DFT results

compound & case & functional & remark & kinetic energy of the substrate at t = 31.8 fs [eV] & kinetic energy of the substrate at t = 37.8 fs [eV] & kinetic energy of the substrate at t = 135.5 fs [eV] & kinetic energy of the substrate at t = 299 fs [eV] & kinetic energy of the substrate at t = 456.5 fs [eV] & kinetic energy of the substrate at t = 665 fs [eV] \\
\hline
a-SiO2 bearing 4.1 Si–CH3 groups per nm² & one impact of a neutral 35 eV Ar atom, incidence angle 0° from the normal, aiming point displaced 0.1 Å from the centre of the widest gap between the outermost atoms, closest approach of the incident line 1.83 Å to O 1.7 Å down and 1.53 Å to O 2.5 Å down from the top, substrate temperature 0 K, depths taken below the uppermost host atom, with negative values above it & r2SCAN molecular dynamics & the total energy wasn't well conserved; one trajectory, not a mean; a learned potential made the glass & 3.07 & 7.79 & 11.80 & 11.54 & 7.64 & 5.63 \\